r2SCAN gives Pd-site Pt in Pd2Si in P-62m (the lowest of the inequivalent sites, rich limits set by the pure elements or spontaneous vacancies, ignoring other compounds) (remark: not checked against measurements) a defect formation energy of dissolved Pt, Pd-rich chemical potentials, bulk Pt reference of -0.17 eV and a defect formation energy of dissolved Pt, Si-rich chemical potentials, bulk Pt reference of -1.21 eV.

r2SCAN gives S trapped at a vacancy of Si in Ni3Si in Pm-3m (S next to 12 Ni, including the vacancy's formation, S taken from S2 gas, removed Si referred to the pure element) (remark: not checked against measurements) an E_sol (no ZPE) of 1.86 eV and a heat of solution with zero-point correction of 1.86 eV.